Calculated properties

According to PET-OMAD-S (machine-learned potential), Sc3AgAl3Ge2 (No. 189) has a lowest q = 0 optical phonon frequency ν_opt (minus sign if imaginary) of 97.97 1/cm.